Simulation summary

formula	space group	method	rigidity modulus [GPa]	E [GPa]	Poisson's ratio	mass per unit volume [g/cm^3]	bulk modulus B [GPa]	universal anisotropy index A^U	experiment
Nb<sub>4</sub>AuAlC<sub>2</sub>	P-6m2, No. 187	r²SCAN	103	263	0.28	8.69	196	0.05	-
SrPtAgAl<sub>5</sub>	Imm2, No. 44	r²SCAN	52.0	130	0.25	5.65	84.9	0.05	-
Mg<sub>3</sub>RhCu<sub>2</sub>In<sub>3</sub>	P-62m, No. 189	r²SCAN	31.5	83.1	0.32	6.67	74.6	0.33	-
DyAl<sub>3</sub>	Pm-3m, No. 221	r²SCAN	72.6	169	0.17	5.33	84.6	0.00	DyAl3 (phase not stated): density 5.267 g/cm³ (X-ray density)